When Ti₂VIr [Ama2, orthorhombic] is calculated with r2SCAN, the sizes of spin moments (with spin-orbit coupling, V) is 0.70 μB.